Calculated properties

## cesium silver molybdenum chloride CsAg2MoCl8 [P-1]
r2SCAN+U+rVV10 results
site moments (Ag): -0.19 μB
site moments (Mo): 1.42 μB

## TiOF [P41212]
r2SCAN+U results
site moments (Ti): 0.67 μB

## francium sodium copper chloride Fr2NaCu2Cl6 [C2/m]
r2SCAN+rVV10 results
site moments (Cu): 0.33 μB

## HfMnPt2 intermetallic [P4/mmm]
DFT-r2SCAN results
site moments (Hf): -0.04 μB
site moments (Mn): 4.05 μB
site moments (Pt): 0.09 μB

## Co4Ni15Pt [P4/mmm]
DFT-r2SCAN results
site moments (Pt): 0.30 μB

## copper nickel cobalt fluoride CuNiCoF6 [C2/c]
r2SCAN+U results
site moments (Cu): -0.77 μB
site moments (Ni): 1.73 μB
site moments (Co): 2.59 μB

## CeAmPo6 [Amm2]
r2SCAN+rVV10 results
site moments (Ce): 0.93 μB
site moments (Am): 6.43 μB

## cesium copper tin bromide Cs3Cu2SnBr9 [P-3m1]
r2SCAN+rVV10 results
site moments (Cu): 0.16 μB

## cesium osmium fluoride Cs3OsF7 [P4/mbm]
DFT-r2SCAN results
site moments (Os): 1.02 μB

## Mo6RuGa intermetallic [Pm-3]
DFT-r2SCAN results
site moments (Mo): 0.08 μB
site moments (Ru): 0.45 μB

## vanadium palladium silicide V6PdSi [Pm-3]
DFT-r2SCAN results
site moments (V): 0.29 μB
site moments (Pd): 0.12 μB

## scandium hafnium phosphide ScHf2P [Cmcm]
DFT-r2SCAN results
site moments (Sc): 0.18 μB
site moments (Hf): 0.09 μB

## U2Ru3Be [R-3m]
DFT-r2SCAN results
site moments (U): 1.29 μB
site moments (Ru): -0.25 μB

## titanium fluoride TiF3 [C2/c]
r2SCAN+U results
site moments (Ti): 0.72 μB

## SrIrPt intermetallic [Imma]
DFT-r2SCAN results
site moments (Ir): 0.14 μB

## CePu4Co3 intermetallic [P4/mbm]
DFT-r2SCAN results
site moments (Ce): -0.11 μB